Simulation summary

Formula & Symmetry & Functional & Average volume per atom [Å³ per atom] \\
\hline
Ti$_{6}$V$_{6}$CrCu$_{2}$ & Fmmm, orthorhombic & r2SCAN & 14.3 \\
BaCaZn & C2/m, monoclinic & r2SCAN & 38.9 \\